Calculated properties

Sc-doped In2O3 (Ia-3, 4.8×10²⁰ cm⁻³, 1.56% of In sites substituted), periodic array of neutral dopants, site beside 6 O, at the undoped r2SCAN lattice, site symmetry 2, no spin-orbit coupling / LAK on r²SCAN geometries (remark: not checked against measurements; another form is close in energy, and other methods may prefer it) / electron–dopant coupling strength (RMS matrix element × cell volume, Δk = 0.54 Å⁻¹, 0.99 eV from the CB edge) 66 eV Å³
amorphous oxide of Ga and Zn in the atomic ratio 2:1, O atom (neighbours Ga at 1.82 Å (which has 4 O), Ga at 1.86 Å (4 O), Zn at 1.96 Å (4 O); 3.9 Å from the defect) at an O vacancy with one H 2.3 Å away (charge -1; as H on metal; the missing O was bonded to 2 Ga and 1 Zn; the metals nearest to the vacant site are Zn at 1.2 Å, Ga at 1.7 Å, Ga at 2.5 Å, Ga at 3.0 Å and Ga at 3.1 Å) / HSE06 ΔSCF on r²SCAN geometries (remark: not checked against measurements; a learned potential made the glass; metals trap two of the electrons; without the cell's charged background, about 0.2 eV higher per unit of positive charge) / core-electron binding energy shift ΔCEBE of O 1s from the O mean in the defect-free film -0.41 eV
gas-phase reaction Hf(OMe)3(OtBu) → Hf(OMe)3 + OtBu / PBE0-D3(BJ) (remark: not checked against measurements) / entropy of reaction, ΔS_rxn (T = 298 K, P = 1 bar) 192 J/(mol K)
distorted, bare (100) slab of cubic TaN, F atom (bonded to C, and to Ta of the surface) of intact adsorbed hexafluorobutadiene, coverage 0.65 per nm² / RPBE ΔSCF on r²SCAN+rVV10 geometries (remark: its lab check passed, but had no case like this; the thin slab distorts; the surface is metastable, as it has a lower form; the slab is probably too thin, so it may be 0.4 eV off; at best metastable, as a reacted form is lower) / F 1s binding energy (referenced to the Fermi level, calibrated to one measured line) 686.40 eV